DFT results

* Cu3K3P2 (R-3m, No. 166): GGA-PBEsol bulk modulus B 31 GPa
* NaLi3Sr2O4 (Cm): r²SCAN bulk modulus B 76 GPa
* PdOsAs (F-43m, No. 216): SOGGA bulk modulus B 233 GPa
* MoLi2Br6 (R-3, No. 148): rVV10 bulk modulus B 21 GPa